AlNi₆B₂ (Immm) by DFT (r2SCAN) => imaginary part of the interband dielectric function at 0.5 eV 108, imaginary part of the interband dielectric function at 0.75 eV 66, imaginary part of the interband dielectric function at 1 eV 49, imaginary part of the interband dielectric function at 1.25 eV 32, imaginary part of the interband dielectric function at 1.5 eV 25, imaginary part of the interband dielectric function at 2 eV 22
IrTa₂Ti (P4₂/mmc) by DFT (r2SCAN) => Ta quadrupolar coupling magnitude 1503 MHz, highest pure quadrupole resonance frequency of tantalum 320 MHz
Pt₄NiLa₇ (Cm) by DFT (r2SCAN) => average La Bader charge 1.32 e, average Ni Bader charge -1.57 e, average Pt Bader charge -1.92 e
AuNi₄Er (F4̄3m) by DFT (r2SCAN) => total magnetic moment without the 4f contribution 1.34 μB per formula unit, magnetic polarization J with 4f moments omitted 0.19 T, percentage spin polarisation at E_F without 4f moments -69
Zn₄PdIr (C2/m) by DFT (r2SCAN) => stiffness matrix element C46 -19.1 GPa
FrHPo (Amm2) by r²SCAN+rVV10 => reflectivity at 450 nm 34 %, reflectivity at 550 nm 39 %, reflectivity at 633 nm 41 %, reflectivity at 650 nm 41 %
Al₂Zn₂Sr (I4/mmm) by DFT (r2SCAN) => mean atomic volume 20.3 Å³/atom
SnNi₂P (Pnma) by DFT (r2SCAN) => modulus of rigidity 60.7 GPa, Young's modulus E 159 GPa, Poisson's ratio σ 0.31, crystal density 7.65 g/cm^3, bulk modulus of elasticity 139 GPa, universal anisotropy factor A_U 0.90
CuMnSnS4 (Imma), 119Sn Mössbauer spectrum by DFT (r2SCAN) => δ(Sn) relative to CaSnO₃ or SnO₂ 1.26 mm/s, Mössbauer quadrupole splitting of tin 0.14 mm/s, EFG tensor eigenvalue V_zz for Sn -1.50 ×10²¹ V/m², asymmetry parameter of the electric field gradient at Sn 0.73
GaZnAgSe₃ (Cm) by r²SCAN+rVV10 => electron effective mass along the b axis 0.094 m0, electron mass 21° off the ab-plane normal 0.12 m0, conduction-band effective mass at 21° from the a axis 0.13 m0
Al₅Co₂La (Immm) by DFT (r2SCAN) => intraband plasma frequency 4.12 eV, rms Fermi velocity ⟨v_F²⟩^(1/2) 4.56 ×10⁵ m/s, bulk resistivity × electron mean free path 13.9 ×10⁻¹⁶ Ω m², ħω_p,min 3.15 eV, max. plasma freq. 4.87 eV, ρλ product along the best axis 10.0 ×10⁻¹⁶ Ω m²
NaLiBa2H6 (Fm-3m) by DFT (r2SCAN) => mean Bader atomic volume of sodium 8.1 Å³, mean Bader atomic volume of lithium 3.4 Å³, mean Bader atomic volume of barium 26.9 Å³, mean Bader atomic volume of hydrogen 12.3 Å³
PuAuCsS₃ (Cmcm) by r²SCAN+rVV10 => m_e* (DOS) 5.9 m0, effective density of states at the conduction band edge at 300 K 3.6e+20 cm⁻³, E(next same-spin CB) − E(lowest CB) 0.00 eV, energy separation to the opposite-spin conduction band minimum 1.34 eV, hole effective mass m_h* 1.7 m0, hole DOS mass m_dh 2.0 m0
Rh4GaSb (Cmcm) by DFT (r2SCAN) => imaginary part of the interband dielectric function at 0.5 eV 58, imaginary part of the interband dielectric function at 0.75 eV 50, imaginary part of the interband dielectric function at 1 eV 38, imaginary part of the interband dielectric function at 1.25 eV 41, imaginary part of the interband dielectric function at 1.5 eV 41, imaginary part of the interband dielectric function at 2 eV 33
La3Ga (P21/m) by DFT (r2SCAN) => reflectivity at 450 nm 65 %, reflectivity at 550 nm 66 %, reflectivity at 633 nm 66 %, reflectivity at 650 nm 66 %
SnRhCuSe₄ (Imma) by DFT (r2SCAN) => valence-band separation E_v1 − E_v2 0.00 eV